amorphous GeO2, reaction Ge-O + H2 → Ge-H + H-O of one molecule with one Ge-O bond, at one 1.75 Å bond picked as typical, with the attacked Ge bonded to 4 O, and the leaving O to 2 Ge at an angle of 132° to the bond, with the molecule beside it, before it reacts by r²SCAN+rVV10 (remark: a learned potential made the glass) → distance from the attacked Ge to the leaving O 1.75 Å, distance from the attacked Ge to the molecule's attacking H 4.67 Å, distance from the molecule's attacking H to the transferred H 0.74 Å, distance from the leaving O to the transferred H 4.22 Å